{"formula": "Rb2Au6P2IBr", "sg": "#156", "case": "1 + 1 superlattice", "xc": "AM05", "second-order elastic constant C12 [GPa]": 16.20, "second-order elastic constant C13 [GPa]": 8.36, "second-order elastic constant C33 [GPa]": 7.13}